First-principles data

| Crystal | Method | Remark | Cross-layer diffusion barrier starting at the landing site [eV] |
|---|---|---|---|
| single Sr adatom on free-standing graphene containing a reconstructed V2(555-777) divacancy | HSE06+rVV10 on r²SCAN+rVV10 geometries | not checked against measurements | 10.19 |